First-principles data

Ba2Pt [R-3m]
functional: phonons alone in PBEsol, at 300 K
electron λ_mfp(300 K): 17.0 nm

tetragonal YNi₂Si₂ [I4/mmm]
functional: phonons alone in PBEsol, at 300 K
electron λ_mfp(300 K): 7.2 nm